Calculated properties

| formula | space group | system | functional | calculated smallest direct gap [eV] |
|---|---|---|---|---|
| AlAs4Ga6P3 | R3m | +2% (0001) biaxial strain | RPBE | 0.909 |
| GeSiO4 | Cmmm | - | PBEsol0 | 5.690 |
| InGaS2 | P-6m2 | -0.75% uniaxial strain along [1-100] | vdW-DF-cx | 1.070 |
| Al5InN6 | P3m1 | -2.4% (0001) biaxial strain | DFT (LDA) | 1.344 |